Relaxed structures from a DFT study of an ordered monolayer of the phosphonic acid C11H23O3P (R-PO(OH)2 → RPO3H* + H*, R = undec-10-enyl, H* on a surface anion) on bare rutile SnO2(110)

They can include metastable forms, forms that only their symmetry keeps from distorting, and reference structures, such as a clean host or a free molecule. Many lattices were held, and may come from another functional. Learned potentials proposed many of the starting structures, and made any amorphous part.

A slab (11 C, 23 H, 35 O, 1 P and 16 Sn atoms), relaxed in rev-vdW-DF2 with the first 24 atoms held:
86
Lattice="5.2423 3.6658 0 -3.8451 5.4987 0 0 0 48" pbc="T T F"
O 0.697 4.582 1
O 3.318 6.415 1
Sn -0.614 3.666 2.164
Sn 2.007 5.498 2.164
O 0.594 1.937 2.285
O 3.216 3.77 2.285
O -1.823 5.394 2.286
O 0.799 7.226 2.286
Sn 2.619 1.833 2.57
Sn 5.24 3.666 2.57
O 0.697 4.582 3.616
O 3.318 6.415 3.616
O 2.619 1.833 4.556
O 5.24 3.666 4.556
Sn 0.696 4.582 5.634
Sn 3.317 6.415 5.634
O 0.139 2.589 5.745
O 2.76 4.421 5.745
O -1.367 4.743 5.744
O 1.254 6.576 5.744
Sn 1.308 0.917 5.898
Sn 3.93 2.749 5.898
O 2.619 1.833 7.166
O 5.24 3.666 7.166
O 0.708 4.59 7.78
O 3.305 6.408 7.78
Sn -0.615 3.666 9.088
Sn 2.007 5.498 9.139
Sn 0.004 0.003 9.243
Sn 2.612 1.829 9.241
O 0.561 1.982 9.163
O 3.187 3.812 9.22
O -1.791 5.349 9.162
O 0.826 7.185 9.218
O -1.904 2.77 10.461
O 0.671 4.565 10.461
O 2.571 1.799 11.298
O -3.799 5.523 11.302
O 2.769 4.415 12.399
O 1.247 6.576 12.444
Sn 3.922 2.752 12.524
Sn 0.715 4.564 12.555
Sn 3.321 6.397 12.554
O 0.14 2.578 12.667
O -1.348 4.718 12.681
Sn -2.524 6.394 12.689
O 2.633 1.903 13.954
O 5.16 3.671 13.957
O 0.975 4.713 14.605
O 3.076 6.251 14.609
H -0.578 7.071 14.696
H 1.409 8.476 14.7
P 1.728 5.886 15.324
O 0.821 7.122 15.456
H -0.269 1.768 16.309
H 3.295 3.58 16.332
C 2.119 5.301 16.979
C 3.287 4.325 17.146
H -3.158 5.084 17.082
C -0.587 1.336 17.276
H 1.171 4.851 17.324
H -1.53 6.941 17.422
H 2.28 6.208 17.588
C 0.464 0.37 17.828
H -0.684 2.189 17.979
H 3.106 3.754 18.074
C -2.086 6.534 18.288
H -0.858 4.756 18.404
H 1.417 9.008 18.695
H 1.514 1.905 18.931
H 0.581 6.808 18.923
C -1.189 5.577 19.073
H 1.276 4.476 19.677
C 0.029 6.251 19.703
H -1.786 5.094 19.87
H 2.764 6.47 20.139
C 0.973 5.265 20.392
H -0.309 7.012 20.432
H -0.335 1.703 20.454
C 2.236 5.938 20.951
H 0.438 4.744 21.209
C 4.45 4.789 21.262
C 3.174 4.973 21.61
H 1.924 6.71 21.683
H -0.153 0.399 21.772
H 2.751 4.374 22.428

A slab (11 C, 23 H, 35 O, 1 P and 16 Sn atoms), relaxed in rev-vdW-DF2 with the first 24 atoms held:
86
Lattice="-6.4663 3.6658 0 -5.2423 -3.6658 0 0 0 48" pbc="T T F"
O -7.167 -0.917 1
O -4.546 0.916 1
Sn -5.856 0 2.164
Sn -3.235 1.833 2.164
O -4.648 -1.729 2.285
O -9.686 -0.105 2.286
O -2.027 0.104 2.285
O -7.065 1.728 2.286
Sn -2.623 -1.833 2.57
Sn -0.002 0 2.57
O -7.167 -0.917 3.616
O -4.546 0.916 3.616
O -2.624 -1.833 4.556
O -0.003 0 4.556
Sn -7.167 -0.917 5.634
Sn -4.546 0.916 5.634
O -5.103 -1.077 5.745
O -9.231 -0.756 5.744
O -2.482 0.756 5.745
O -6.61 1.077 5.744
Sn -3.934 -2.749 5.898
Sn -1.313 -0.916 5.898
O -2.623 -1.833 7.166
O -0.002 0 7.166
O -7.172 -0.916 7.778
O -4.544 0.922 7.776
Sn -5.852 0 9.096
Sn -3.238 1.832 9.12
Sn -2.62 -1.83 9.246
O -4.675 -1.689 9.201
O -9.657 -0.147 9.206
Sn -0.006 -0.001 9.247
O -2.058 0.15 9.173
O -7.033 1.684 9.196
O -7.149 -0.915 10.447
O -4.55 0.897 10.459
O -2.609 -1.81 11.308
O -0.036 0.008 11.31
O -9.245 -0.745 12.411
Sn -7.175 -0.925 12.522
O -2.463 0.729 12.491
Sn -3.944 -2.732 12.568
O -5.116 -1.055 12.616
Sn -4.529 0.92 12.561
O -6.595 1.067 12.626
Sn -7.767 2.732 12.666
O -5.233 -3.611 13.98
O -2.675 -1.829 13.977
O -7.437 -1.017 14.545
O -4.323 1.126 14.613
H -11.117 -0.276 14.744
H -9.04 1.166 14.741
P -8.729 -1.422 15.338
O -9.599 -0.183 15.592
H -6.091 -1.468 16.345
H -2.715 0.403 16.599
C -2.82 1.476 16.843
C -6.7 -1.604 17.254
H -3.999 -1.99 17.361
H -3.576 1.555 17.644
H -6.838 -0.595 17.684
H -0.653 0.14 17.837
C -5.909 -2.486 18.221
C -4.467 -1.994 18.364
H -8.187 1.321 18.377
H -4.469 -0.942 18.71
H -10.084 -0.224 18.95
H -6.401 -2.53 19.212
C -10.076 0.826 19.302
H -5.885 1.032 19.397
C -8.631 1.319 19.393
H -2.159 -1.294 19.733
H -7.758 -0.569 19.991
C -7.759 0.485 20.329
H -3.537 0.682 20.303
H -10.523 0.813 20.315
C -6.32 0.991 20.416
H -6.311 2.032 20.79
H -5.478 -0.922 20.944
C -5.421 0.123 21.309
H -8.21 0.474 21.339
C -3.991 0.571 21.299
H -5.806 0.115 22.344
H -2.213 1.18 22.287
C -3.251 0.851 22.375
H -3.658 0.76 23.386
